{"formula": "Mg2N3Nb", "sg": "No. 37", "xc": "DD-r2SCANH with spin-orbit coupling", "offset of the lowest direct gap above the band gap computed with DD-r²SCANH [eV]": 0.32}
{"formula": "Rh2S5Zr", "sg": "No. 63", "xc": "r2SCAN+rVV10", "mass per unit volume [g/cm^3]": 5.57, "formation energy ΔE_cp relative to the most competing phases [meV/atom]": 93, "cohesive energy per atom [eV atom⁻¹]": 5.11, "density of states at the Fermi level [per eV per atom]": 0.01}
{"formula": "AgGaSnO2", "sg": "P-3m1", "xc": "r2SCAN+rVV10", "mass per unit volume [g/cm^3]": 7.67, "formation energy ΔE_cp relative to the most competing phases [meV/atom]": 199, "cohesive energy per atom [eV atom⁻¹]": 4.24, "density of states at the Fermi level [per eV per atom]": 0.15}
{"formula": "Al4Fe3Ru", "sg": "No. 139", "xc": "r²SCAN", "volume per atom [Å³ per atom]": 12.8}